Computed values

Hf2B3C in Imm2 / RPA@r²SCAN (remark: doubtful: the cell and its end members may not have kept one structure) / energy of mixing from HfB2 and HfC2 in the P6/mmm structure 96.92 meV/atom